Computed values

langasite-type Ba3O14P2TeZn3, Bi-on-P substitution (Bi_{P}), 1 of 4 replaced by HSE06@PBE -> calculated gap between filled and empty levels 2.994 eV
silicon carbide (space group No. 156), neutral vacant Si site (Va_{Si}) (site 1 of 3), 24-atom simulation cell by PBEsol -> calculated gap between filled and empty levels 0.291 eV
Ga2InP2Sb (space group No. 119) by PBEsol -> calculated gap between filled and empty levels 0.067 eV
Cd3O4Zn (space group No. 215), In-on-Zn substitution (In_{Zn}), 1 of 4 replaced by PBE -> calculated gap between filled and empty levels 0.000 eV
Ga2In2Se3Te (space group No. 156), Si-on-Ga substitution (Si_{Ga}) (next to 1 In and 3 Se), 1 of 8 replaced by PBE+D3(BJ) -> calculated gap between filled and empty levels 0.000 eV
GeSb2Se2Te2 (space group No. 160), neutral Ge-on-Se antisite (Ge_{Se}) (next to 3 Sb), 28-atom simulation cell by rev-vdW-DF2 -> calculated gap between filled and empty levels 0.000 eV
beta-Si3N4 (space group P63/m), C substituting for N (site 1 of 2), 1 in 16 by PBE0 -> calculated gap between filled and empty levels 2.690 eV, largest spin moment on one atom 0.387 μB
Ge2Si3 (space group No. 8), neutral vacant Ge site (Va_{Ge}) (next to 1 Ge and 3 Si), 30-atom simulation cell by PBE -> calculated gap between filled and empty levels 0.000 eV
Cd2HgSTe2 (space group No. 156), Bi-on-Te substitution (Bi_{Te}) (next to 1 Cd and 3 Hg), 1 of 8 replaced by LDA -> calculated gap between filled and empty levels 0.000 eV
AlB2P3 (space group No. 156), Si-on-Al substitution (Si_{Al}), 1 of 4 replaced by PBE -> calculated gap between filled and empty levels 0.000 eV
GeSSe, sheet by PBE+D3(BJ) -> calculated gap between filled and empty levels 0.153 eV
Al6P2AsSb3 (space group Pmm2), neutral P vacancy (site 2 of 2), 48-atom cell by PBEsol -> calculated gap between filled and empty levels 0.000 eV
KO3Pd2 (space group No. 166), Ba-on-K substitution (Ba_{K}), 1 of 8 replaced by HSEsol -> calculated gap between filled and empty levels 1.095 eV, net spin moment of the cell 1 μB, largest spin moment on one atom 0.564 μB
Al3As2BP2 (space group No. 156), neutral vacant P site (Va_{P}) (next to 4 Al), 32-atom simulation cell by r²SCAN (remark: doubtful: the moment doesn't fit the electron count, so bands are partly filled on this k-mesh) -> calculated gap between filled and empty levels 0.000 eV
Hg2S3SeZn2 (space group No. 156), In-on-Zn substitution (In_{Zn}) (site 1 of 4), 1 of 12 replaced by LDA -> calculated gap between filled and empty levels 0.000 eV
In4N2PAs (space group I-42m), neutral P-on-As antisite, 32-atom cell by LDA -> calculated gap between filled and empty levels 0.000 eV
AlAs5Ga3In2Sb (space group No. 8), Cd-on-In substitution (Cd_{In}) (next to 2 As and 2 Sb), 1 of 6 replaced by PBEsol -> calculated gap between filled and empty levels 0.000 eV
AsGa6Sb5 (space group No. 8), Cd-on-Ga substitution (Cd_{Ga}) (site 4 of 6), 1 of 18 replaced by PBEsol -> calculated gap between filled and empty levels 0.000 eV
4H-Ge (space group P63/mmc), neutral Ge vacancy (site 1 of 2), under -3% of biaxial strain in the (0001) plane, 32-atom cell by r²SCAN -> calculated gap between filled and empty levels 0.000 eV
MoS8W3 (space group No. 187), neutral vacant W site (Va_{W}) (site 1 of 2), 48-atom simulation cell by PBE+D3(BJ) -> calculated gap between filled and empty levels 0.000 eV
gallium antimonide, neutral Ga-on-Sb antisite (Ga_{Sb}), 32-atom simulation cell by PBEsol -> calculated gap between filled and empty levels 0.000 eV
Ge8Si7Sn (space group No. 1), B-on-Si substitution (B_{Si}) (site 2 of 7), 1 of 14 replaced by GFN1-xTB (tight binding) -> calculated gap between filled and empty levels 0.000 eV
sulfur (space group No. 154), Sb at a substitutional site (Sb_{S}), 1 of 27 replaced by HSE06@PBE -> calculated gap between filled and empty levels 1.488 eV, net spin moment of the cell 1 μB, largest spin moment on one atom 0.278 μB
AlInN2 (space group No. 156), C-on-N substitution (C_{N}) (next to 1 Al and 3 In), C doping level: 25% by PW91 -> calculated gap between filled and empty levels 0.000 eV